Calculated properties

A freestanding 4.03 nm thick membrane with (111) surface orientation, made of Ag (space group No. 225) (17 ML, T = 300 K, I ∥ [1$\bar{2}$1]) was studied in PBEsol + non-self-consistent spin-orbit coupling on rescaled r2SCAN geometries (remark: not checked against measurements), where its ballistic conductance per width G/W at -0.2 eV relative to the Fermi level equals 42.5 G₀/nm, its ballistic conductance per width G/W at -0.1 eV relative to the Fermi level equals 43.3 G₀/nm, its ballistic conductance per width G/W at +0.1 eV relative to the Fermi level equals 43.9 G₀/nm and its ballistic conductance per width G/W at +0.2 eV relative to the Fermi level equals 44.0 G₀/nm.

The reaction O-H* + Ru(EtCp)2 → O-Ru(EtCp)* + EtCpH (Ru(EtCp)2 = bis(ethylcyclopentadienyl)ruthenium) on TiN(111) ending in a complete oxygen layer at the would-be nitrogen sites, with every third O atom bonded to H (surface cell area 0.93 nm², p = 10 Pa) was studied in transition-state theory on rev-vdW-DF2//r2SCAN+rVV10 (remark: this method missed its lab check on sticking probabilities; a higher saddle may lie on the way; crowded by its periodic images; the path was followed in a higher electronic state; the saddle covers only part of the step), where its Arrhenius E$_{a}$ of the reaction from the adsorbed state at 250 °C equals 2.14 eV, its log10 of the surface reaction rate constant relative to the adsorbed state, k in s⁻¹, T = 250 °C equals -7.6, its log10 of the reverse rate constant in s⁻¹ at 250 °C equals 9.9 and its log10 of the reactive sticking coefficient at 250 °C equals -15.5.

Within r2SCAN, an O atom (bonded to 2 In and 1 Ga; to 3 In and 1 Ga without the defect; 2.69 Å from the defect) at interstitial H (charge -1; as H on metal; nearest metals In at 1.8 Å, In at 1.9 Å, Ga at 3.1 Å, In at 3.2 Å and In at 3.4 Å) in In-Ga-O in the amorphous phase (In:Ga at. ratio 3:1) (remark: not checked against measurements; a learned potential made the glass; usually not the lowest form at this charge; includes a lasting rearrangement of the glass; without the cell's charged background, about 0.2 eV higher per unit of positive charge; with the core hole its sign may differ) is found to have an initial-state contribution to the O 1s binding energy shift from the average over O atoms in the defect-free film of 0.00 eV and an initial-state O 1s core-level binding energy shift relative to the same atom in the defect-free structure of -0.41 eV.

a substitutional In atom in the top layer of Ir(111) was studied in BEEF-vdW on rescaled rev-vdW-DF2 geometries (remark: the same calculation in rev-vdW-DF2 missed its lab check on pure metals), where its E$_{form}$(In_Ir) with respect to InH$_{3}$(g) − 3/2 H$_{2}$(g) and solid Ir equals -3.23 eV and its impurity segregation energy, E(this site) − E(same site type 4.4 Å deep) equals -2.01 eV.

ZnO:Nb (P6₃mc) with [Nb] = 8.8×10²⁰ cm⁻³ (2.08% of Zn sites) (periodic array of neutral dopants, at the undoped r2SCAN lattice, site symmetry m, no spin-orbit coupling) was studied in LAK on r2SCAN geometries (remark: the same calculation in HSE06 missed its lab check; another form is close in energy, and other methods may prefer it), where its calculated band gap change of the undoped host at the same electron concentration in a jellium background equals -0.015 eV, its blue shift of the absorption edge of the undoped host at the same electron concentration in jellium equals 1.605 eV, its optical effective mass m*$_{opt}$ of the dopant-free host with as many extra electrons and a uniform neutralizing background equals 0.519 mₑ and its unscreened plasma energy ħω_p of the undoped host at the same electron density in jellium equals 2.16 eV.

Within HSE06 ΔSCF on r2SCAN+rVV10 geometries, a Zn atom (in C2H5Zn; bonded to C, and to 2 O of the surface) of the adsorbed product of the step O-H* + ZnEt2 → O-ZnEt* + C2H6 on amorphous InGaZnO4 with 6.9 OH per nm² (coverage 0.86 per nm²) (remark: not checked against measurements; one small patch, and a learned potential made the glass; the surface is metastable, as it has a lower form; the product may have lower forms) is found to have a core-level Zn 2p3/2 binding-energy shift (relative to Zn bonded to 2 C in gaseous ZnEt2) of -1.46 eV.

Within ωB97X-D3(BJ), the gas-phase protolysis Rh(C2H4)2Cp + HI → Rh(C2H4)2I + CpH is found to have a r(Rh–I) for the bond formed in the first product of 2.56 Å, a Mayer bond order (MBO) of the newly formed Rh–I bond in the first product of 0.90, a net atomic charge of Rh in the first product by Hirshfeld partitioning of 0.33 e, a d(H–C) of the new bond in the second product of 1.11 Å and a MBO(H–C) for the new bond in the second product of 0.92.

Within r2SCAN+rVV10, the band of the O-H stretch of weakly hydrogen-bonded OH bonded to Hf and three Mg (2 modes per cell) at the reacting site after the step O-H* + HfCl4 → O-HfCl3* + HCl on hydroxylated MgO(111), with 13.1 bridging OH per nm² (cell area 0.9 nm²) (remark: such values missed their lab check in r2SCAN+rVV10; the product may have lower forms) is found to have an intensity-weighted harmonic frequency ΣI_iω_i/ΣI_i of 3681 cm⁻¹ and a ν̃_harm with H replaced by ²H of 2679 cm⁻¹.

Within r2SCAN+rVV10//rev-vdW-DF2, the reaction CH3CH(CH3)NC(CH3)N* → CH3CH(CH2)NC(CH3)N* + H* on Al/Co-terminated CoAl(110) (remark: the same calculation in rev-vdW-DF2 missed its lab check; the energy of spin polarization is rev-vdW-DF2's; the slab's lower magnetic state isn't used) is found to have a transition-state energy relative to the adsorbed reactant of 0.31 eV.

An O atom (neighbours Zn at 2.09 Å (which has 4 O), In at 2.10 Å (5 O), In at 2.12 Å (6 O), Zn at 2.16 Å (4 O); 2.45 Å from the defect) at an O vacancy holding one H (charge -1; as H on metal; the missing O was bonded to 1 In and 2 Zn; nearest metals Zn at 1.8 Å, Zn at 2.0 Å, In at 2.2 Å, In at 3.2 Å and Zn at 3.3 Å) in amorphous In-Zn oxide (In:Zn = 1:2) was studied in HSE06 on r2SCAN geometries (remark: such values missed their lab check; a learned potential made the glass; it may ionize in a larger cell; metals trap two of the electrons, and in HSE06 such forms are almost never as stable as charge +1; the sign means little, as η is near 1), where its ¹⁷O QCC (C_Q) equals -1.60 MHz and its electric-field-gradient (EFG) asymmetry η equals 0.94.

Within optB88-vdW//r2SCAN+rVV10, the reaction [C5H4N]* + Hf(MeCp)2Me(OMe) → Me* + [C5H4N]Hf(MeCp)2(OMe)* (Hf(MeCp)2Me(OMe) = methoxo(methyl)bis(methylcyclopentadienyl)hafnium) at a full inhibitor layer of pyridine (bound by pyridine → C5H4N* + ½ H2; 4.7 per nm²) on clean copper (111) surface (1.48 nm² supercell) (remark: not checked against measurements; from a constrained structure, not a true saddle) is found to have an E$_{TS}$ relative to the separated reactants of 4.84 eV and an activation energy from the adsorbed state of 5.73 eV.

An In atom (bonded to 6 O; 3.98 Å from the defect) at interstitial H (charge -1; as H on metal; nearest metals In at 1.9 Å, In at 2.0 Å, In at 2.8 Å, In at 2.8 Å and In at 3.1 Å) in amorphous In2O3 was studied in r2SCAN (remark: not checked against measurements; a learned potential made the glass; usually not the lowest form at this charge; includes a lasting rearrangement of the glass; without the cell's charged background, about 0.2 eV higher per unit of positive charge; with the core hole its sign may differ), where its initial-state contribution to the In 1s binding energy shift from the average over In atoms in the defect-free film equals 0.06 eV and its initial-state In 1s core-level binding energy shift relative to the same atom in the defect-free structure equals -0.19 eV.

Within transition-state theory on rev-vdW-DF2//r2SCAN+rVV10, the reaction Mo(MeCp)(CO)2(NO) → Mo(MeCp)(CO)2* + NO* (Mo(MeCp)(CO)2(NO) = dicarbonyl(methylcyclopentadienyl)(nitrosyl)molybdenum) on clean molybdenum (110) surface (surface cell area 1.12 nm², p = 10 Pa) (remark: this method missed its lab check on sticking probabilities; the adsorbed molecule has a nearly broken bond; with estimated vibrations) is found to have a log10 of the surface reaction rate constant relative to the adsorbed state, k in s⁻¹, T = 250 °C of -3.1.

Within transition-state theory with Eckart tunneling on ωB97M-V//ωB97X-D3(BJ), the gas-phase ligand exchange BCl3 + AlH3 → BHCl2 + AlH2Cl (remark: not checked against measurements; in ωB97M-V at 300 °C it's limited by collisions, so only an upper bound; overstated, as the saddle lies below the reactants; a second search found a slower path, over a saddle) is found to have a common logarithm of the limiting high-pressure reaction probability per collision at 100 °C of 0.0, a common logarithm of the limiting high-pressure reaction probability per collision at 200 °C of 0.0, a common logarithm of the limiting high-pressure reaction probability per collision at 300 °C of 0.0 and a common logarithm of the limiting high-pressure reaction probability per collision at 400 °C of 0.0.

An In atom (bonded to 6 O; 2.61 Å from the defect) at interstitial H (charge +1; as a hydroxyl; nearest metals Zn at 2.4 Å, In at 2.6 Å, Ga at 2.6 Å, In at 2.7 Å and In at 2.8 Å) in amorphous In-Ga-Zn oxide (In:Ga:Zn = 10:1:1) was studied in r2SCAN (remark: such values missed their lab check, which had only other elements; a learned potential made the glass; the sign means little, as η is near 1), where its ¹¹⁵In NMR quadrupolar coupling parameter C_Q equals -123 MHz and its electric-field-gradient (EFG) asymmetry η equals 0.95.

Within HSE06, interstitial N in O$_{6}$Pb$_{2}$TiZr (space group No. 160) (using elemental reference phases for the atomic chemical potentials) (remark: a lower state may be missing; the guest may have taken a host atom's site; not checked against measurements) is found to have a charge-state -3 formation energy (E$_{F}$ at the VB maximum) of 10.83 eV.

Within rev-vdW-DF2//r2SCAN+rVV10, the etch step (*N)2(*NH)Si(CF3) + HF(g) → (*N)2SiF(CF3) + *NH2 (HF breaking the Si-N back bond (to *NH)) on (0001)-oriented β-Si$_{3}$N$_{4}$ covered by NH$_{2}$ and NH species at respective areal densities of 6.0 and 6.0 per nm² (1.50 nm² surface cell) (remark: not checked against measurements) is found to have a pre-reaction adsorption energy (negative = favorable) of -0.65 eV and a relative energy of the product (separated reactants = 0) of 1.24 eV.

The reaction Hacac → acac* + H* (by O-H scission; Hacac = acetylacetone (enol)) on Mo native oxide, modeled as a-MoO$_{3}$ with 4.1 OH/nm² (surface cell area 1.46 nm², p = 10 Pa) was studied in transition-state theory on optB88-vdW//r2SCAN+rVV10 (remark: r2SCAN+rVV10 missed its lab check on sticking probabilities; a structure isn't fully relaxed; one patch of a glass that a learned potential made; with estimated vibrations), where its log10 of the surface reaction rate constant relative to the adsorbed state, k in s⁻¹, T = 250 °C equals 9.2.

Within rev-vdW-DF2, a single iridium adatom on the germanium (100)-(2×1) surface with one hydrogen atom bonded to every dimer atom (allowing chemical reaction with the surface) (remark: the same calculation in r2SCAN+rVV10 missed its lab check; it reacts with the surface, and a lower structure may well be missing) is found to have an energy gain on adsorption of an isolated atom, E(slab) + E(free atom) − E(adatom/slab) of 5.67 eV.

wurtzite Al$_{0.67}$Sc$_{0.33}$N with 8.33% Y on the cation sublattice (zero pressure, single Al$_{28}$Sc$_{16}$Y$_{4}$N$_{48}$ SQS realization, uniform (no nucleation or domain walls) switching through the layered hexagonal structure) was studied in r2SCAN+rVV10, where its volume per cation site (TS) equals 23.07 Å³, its c/a at the transition state equals 1.262 and its calculated energy band gap (at the transition state) equals 1.61 eV.

the gas-phase ion-pair formation e⁻ + Hf(NMe2)2(OEt) → Hf(NMe2)(OEt)⁺ + NMe2⁻ + e⁻ was studied in B2GP-PLYP-D3(BJ)//ωB97X-D3(BJ) (remark: not checked against measurements), where its thermodynamic energy threshold E$_{thr}$ at 0 K equals 9.09 eV.

Within r2SCAN, a Zn atom (bonded to 5 O; 2.89 Å from the defect) at interstitial H (charge -1; as a hydroxyl; nearest metals Zn at 2.3 Å, Zn at 2.4 Å, Zn at 2.5 Å, Zn at 2.7 Å and Zn at 2.9 Å) in In-Zn-O in the amorphous phase (In:Zn at. ratio 1:3) (remark: not checked against measurements; a learned potential made the glass; it may ionize in a larger cell; metals trap two of the electrons, and in HSE06 such forms are almost never as stable as charge +1; includes a lasting rearrangement of the glass; without the cell's charged background, about 0.2 eV higher per unit of positive charge; with the core hole its sign may differ) is found to have an initial-state contribution to the Zn 1s binding energy shift from the average over Zn atoms in the defect-free film of -0.14 eV and an initial-state Zn 1s core-level binding energy shift relative to the same atom in the defect-free structure of 0.07 eV.

A C atom (in C4H10N; bonded to 3 H and C; one of 3 alike) of reacted SiH2(NHtBu)2 (split into C4H12NSi (on Hf and O) and C4H10N (on Hf)) on clean m-HfO$_{2}$($\bar{1}$11) (adsorbate coverage of 0.76 per nm²) was studied in HSE06 ΔSCF on r2SCAN+rVV10 geometries (remark: its lab check passed, but had no case like this; other products may be lower), where its BE(C 1s) relative to E$_{vac}$ of the surface prior to adsorption (single-line experimental calibration) equals 289.96 eV.

an O vacancy near the interface of amorphous HfO2 on amorphous InGa3Zn2O8 (1.0 Å into the amorphous HfO2 from interface 1, at a site bonded to 3 Hf) was studied in HSE06 (remark: one site in one model; one charge is only metastable; includes a wider rearrangement of the stack; a lower structure may be missing; this method missed its lab check; includes rebonding), where its ε$_{vert}$(+1→+2) − E$_{VBM}$(a-InGa$_{3}$Zn$_{2}$O$_{8}$) equals 2.30 eV, its Franck-Condon shift in the final state of the +1 → +2 charge transition equals 2.90 eV and its mass-weighted distortion ΔQ (+2/+1) equals 36.6 amu^½ Å.

SiMe3(NMe2) adsorbed on α-cristobalite SiO2(101) with 4.9 F per nm² (molecular adsorption, coverage 0.61 nm⁻²) was studied in RPBE-D3//r2SCAN+rVV10 (remark: not checked against measurements), where its adsorption energy E$_{ads}$ (negative = exothermic) equals -0.36 eV.

Within transition-state theory on rev-vdW-DF2 on r2SCAN+rVV10 geometries, one H2O molecule in fluorosilicate glass (SiOF) with 7 atomic percent fluorine (model composition Si$_{36}$F$_{8}$O$_{68}$) (remark: not checked against measurements; the glass is a bond-switching model; uncertain by an order of magnitude or more; a real film may be far more permeable; in some cells one of the path's saddles is unconfirmed, so the barrier may be too low) is found to have a lg P at 200 °C (permeability P in mol/(m·s·Pa), dilute permeant, median over 5 cells) of -16.4, a lg P at 400 °C (permeability P in mol/(m·s·Pa), dilute permeant, median over 5 cells) of -15.9 and a lg P at 900 °C (permeability P in mol/(m·s·Pa), dilute permeant, median over 5 cells) of -15.3.

Within r2SCAN+rVV10, rock salt Al$_{0.83}$Sc$_{0.17}$N whose anion sites are 6.25% O and whose cation sites are 2.08% vacant, the vacancies compensating the O (no applied stress, one SQS realization with cell contents Al$_{39}$Sc$_{8}$N$_{45}$O$_{3}$) (remark: this method missed its lab check) is found to have a total energy relative to the wurtzite structure of 186.5 meV per formula unit.

Within HSE06, interstitial Cr in h-BN (space group No. 194) (using elemental reference phases for the atomic chemical potentials) (remark: a lower state may be missing; a hybrid suits this metal reservoir poorly; not checked against measurements) is found to have a defect formation enthalpy with the Fermi energy at midgap of 3.31 eV, a lowest-formation-energy charge state at midgap of 1 e, a charge-state +2 formation energy (E$_{F}$ at the VB maximum) of -0.94 eV, a charge-state +1 formation energy (E$_{F}$ at the VB maximum) of 0.55 eV, a charge-state 0 formation energy (E$_{F}$ at the VB maximum) of 4.42 eV and a charge-state -1 formation energy (E$_{F}$ at the VB maximum) of 9.82 eV.

a vacuum-separated ZrO$_{2}$ (100) slab containing 6 cation planes and constructed from the non-centrosymmetric orthorhombic structure (space group Pca2_1) (polar c axis, 2 O adsorbed as peroxide per 26 Å² cell on each surface) was studied in r2SCAN+rVV10 (remark: not checked against measurements; the k-mesh can miss a band edge), where its ionization energy averaged over both surfaces equals 7.94 eV, its electron affinity referenced to the mean vacuum level of the two surfaces equals 4.57 eV and its calculated energy band gap (counting any surface states) equals 3.37 eV.

inward diffusion of H at the Al(111) surface (2.0 H atoms/nm², from its most stable site up to 2.15 Å deep to that 2.15 to 4.3 Å deep, no tunneling) was studied in RPBE + harmonic transition-state theory on rescaled rev-vdW-DF2 geometries and vibrations, where its log₁₀[k(200 °C)/s⁻¹] equals 10.3, its log₁₀[k(300 °C)/s⁻¹] equals 10.8 and its log₁₀[k(400 °C)/s⁻¹] equals 11.1.

A Cu-on-Ti substitution in rutile O$_{2}$Ti (space group No. 136) (charge -2, spin 1/2, about C2h symmetry, nucleus: Cu with 6 O at 1.97 to 2.10 Å, part of the defect and with the most spin) was studied in r2SCAN on HSE06 geometries (remark: not checked against measurements), where its ⁶³Cu quadrupole coupling constant C$_{Q}$ equals -110 MHz.

Within ωB97M-V without VV10//ωB97X-D3(BJ), gaseous Mo(C2Me2)(CO)4 (name: (2-butyne)tetracarbonylmolybdenum) (remark: not checked against measurements) is found to have a mean electronic polarisability at zero frequency of 23.3 Å³.